DFT results

We ran r2SCAN0 on MnMgCl2Br2 in C2/m and found that its calculated energy band gap is 5.64 eV.

We ran PET-OMat-S (machine-learned potential) on Cd3Mg3S5Se in #156 and found that its elastic tensor component C44 is 15.88 GPa, its Poisson's ratio from the Hill-averaged bulk and shear moduli is 0.346, its longitudinal acoustic velocity (polycrystalline average) is 4.612 km/s, its S-wave velocity of the polycrystalline material is 2.238 km/s and its θD from the mean sound velocity is 255.3 K.

When NaLi2F3 in #71 (6 GPa) is calculated with HSE06@PBE, the calculated energy band gap is 10.42 eV.

We ran optB88-vdW on Cs2PtBr3F3 in #42 (remark: doubtful) and found that its harmonic mean of the directional hole effective masses is 1.115 m_e.

When gamma-gallium(II) selenide in #160 ((0001) plane strained biaxially by -1%) is calculated with PBE+D3(BJ), the lowest q = 0 optical phonon frequency ν_opt (minus sign if imaginary) is 55.05 cm⁻¹.

When Al2NP in P-4m2 is calculated with PBE+D3(BJ), the calculated energy band gap is 0.00 eV.

We ran EAM (force field) on Ni3Al5 in #123 ((001) plane strained biaxially by -2%) (remark: doubtful: it relaxed to a cell whose proportions differ from the given one's by over 8%) and found that its ΔE vs. the undeformed cell is 3.361 meV/atom and its mean in-plane stress σ∥ (positive = tensile) is -2.262 GPa.

When MgCaO2 in #166 is calculated with DFT (PBE), the calculated Eg^dir is 4.060 eV.